NdSI (R-3m): theory against experiment

Density: calculated: r2SCAN+rVV10 4.97 g/cm³ | lab: 5.01 g/cm³ (rhombohedral, X-ray density)